Simulation summary

monoclinic hafnium oxide, La_Hf-Cu_i complex, charge +1, spin 1/2, about C1 symmetry, nucleus: Cu with 4 O at 1.91 to 1.92 Å and 2 Hf at 2.56 Å, part of the defect and with the most spin; DFT-HSE06; net spin within the atom's Voronoi cell: 0.633 electrons; local s-channel spin population (PAW-sphere projection): -0.001 electrons; p-orbital spin population in the atom's PAW sphere: -0.006 electrons; d-projected spin magnetization within the atom's PAW sphere: 0.655 electrons